{"formula": "α-titanium tribromide", "xc": "LDA", "density of states within about 0.2 eV of the Fermi energy [states/eV per atom]": 0.731, "spin polarisation of the electronic states near the Fermi level [%]": 96.79, "maximum spin magnetic moment on a single atom [μ_B]": 0.851}